Computed values

Crystal & Space group & Functional & Refractive index at 589 nm (across c) & Refractive index at 589 nm (along c) \\
\hline
Li$_2$RaMnV$_2$O$_8$ & P-3, #147 & r2SCAN+U shifted to the HSE06 gap & 2.08 & 2.07 \\
Rb3LiPa3S8 & R-3m & r2SCAN+rVV10 shifted to the HSE06 gap & 1.94 & 2.03 \\